Simulation summary

[LAK on r²SCAN geometries] amorphous form of InGaZnO4, Zn atom (bonded to 4 O; 3.80 Å from the defect) at interstitial H (charge +1; as a hydroxyl; nearest metals Zn at 2.2 Å, Ga at 2.3 Å, In at 2.4 Å, In at 2.6 Å and Zn at 2.7 Å) (remark: such values missed their lab check; a learned potential made the glass): quadrupole coupling C_Q of ⁶⁷Zn = -20.3 MHz